DFT results

Within r2SCAN+rVV10, an O atom (bonded to 3 Ru of the surface; one of 2 alike) of reacted O2 (split into 2 × O (on Ru)) on bare Ru(0001) (coverage 0.99 per nm²) (remark: other products may be lower) is found to have a minimum O–Ru bond distance to the substrate of 1.97 Å, a longest O–Ru(surf) bond length of 2.02 Å and a height h above the top non-H atom of the adsorbate-free slab of 1.2 Å.